| formula | symmetry | theory | remark | total magnetic moment per atom [μ_B/atom] |
|---|---|---|---|---|
| In$_{2}$Ca$_{3}$Cl$_{8}$ | C2/m | r2SCAN+rVV10 | - | 0.00 |
| Ho₅NiBi₂ | Pnma | r2SCAN+rVV10 | 4f moments left out | 0.13 |
| Ir$_{12}$Sc$_{2}$Si$_{7}$ | P$\bar{6}$ | DFT-r2SCAN | - | 0.00 |
| MnNi2 | I41/amd | DFT-r2SCAN | the magnetic order is undecided | 1.63 |
| In$_{5}$AuRh$_{6}$ | Cmmm | DFT-r2SCAN | - | 0.00 |
| CuSmS$_{2}$ | P3m1 | DFT-HSE06 | 4f moments left out | 0.00 |
| RbK2ScV2O8 | P-3m1 | DFT-r2SCAN | - | 0.00 |
| CeRbTe$_{2}$ | R$\bar{3}$m | DFT-PBEsol | the magnetic order is undecided | 0.25 |
| Pt$_{2}$Gd$_{7}$Te$_{2}$ | Imm2 | r2SCAN+rVV10 | the magnetic order is undecided | 0.00 |
| PdBaS$_{2}$ | Cmcm | DFT-r2SCAN | - | 0.00 |
| Pd$_{8}$Fe | I4/mmm | DFT-r2SCAN | - | 0.70 |
| SnAgF$_{6}$ | P$\bar{1}$ | DFT-r2SCAN | - | 0.00 |
| SnCaSe$_{2}$ | P4/mmm | r2SCAN+rVV10 | - | 0.00 |
| V4Mo3Al | Im-3m | DFT-r2SCAN | - | 0.00 |
| monoclinic GeAs | C2/m | optB86b-vdW | - | 0.00 |
| Mn$_{3}$Na$_{2}$O$_{7}$ | P$\bar{1}$ | r2SCAN+U | the magnetic order is undecided | 0.75 |
| ThCe$_{2}$O$_{6}$ | Immm | DFT-r2SCAN | - | 0.00 |
| AlTlSiO$_{4}$ | P2$_{1}$/c | DFT-r2SCAN | - | 0.00 |
| SnIn$_{4}$Se$_{8}$ | R3m | r2SCANh | - | 0.00 |
| ScPb$_{2}$SbO$_{6}$ | Imm2 | DFT-HSE06 | - | 0.00 |
| FeC$_{3}$O$_{3}$S | P$\bar{1}$ | r2SCAN+rVV10 | - | 0.00 |
| Sc3GeN | P4/mbm | DFT-r2SCAN | - | 0.16 |
| ZnSbO$_{2}$Cl | P2$_{1}$/c | r2SCAN+rVV10 | - | 0.00 |
| rhombohedral GdOF | - | DFT-r2SCAN | - | 0.00 |
| Ga$_{3}$CoHoGe | I4/mmm | r2SCAN+rVV10 | 4f moments left out; the magnetic order is undecided | 0.11 |
| CuGeAsTe | I212121 | DFT-HSE06 | - | 0.00 |
| chalcopyrite SnCdSb$_{2}$ | - | HSE06+D3 | - | 0.00 |
| Ta$_{8}$Sr$_{2}$O$_{11}$ | I4/mmm | DFT-r2SCAN | - | 0.00 |
| ordered Bi$_{2}$Se$_{0.5}$S$_{2.5}$ | C2/m | r2SCAN+rVV10 | - | 0.00 |
| CdMg$_{2}$Te$_{3}$ | Cmc2$_{1}$ | r2SCAN+rVV10 | - | 0.00 |
| LaSeS | P2$_{1}$/c | r2SCAN+rVV10 | - | 0.00 |
| cubic Laves phase Al$_{2}$Y | - | DFT-r2SCAN | - | 0.00 |